Crystal & Case & Method & Remark & Vertical (Franck–Condon) transition level from charge state +1 to 0, above EV of Ge [eV] & E(q = 0, geometry of q = +1) − E(q = 0, relaxed geometry) [eV] & ΔQ (+1/0) [amu^½ Å] \\
\hline
threefold-coordinated Ge atom with three Ge neighbors close to the interface of Ge(001) with nitrided GeO2 & located in Ge, interface 2 at a distance of 0.9 Å & hybrid DFT (HSE06) & one site in one model; one charge is only metastable; this method failed its lab check on Si and SiC & -0.01 & 0.32 & 4.4 \\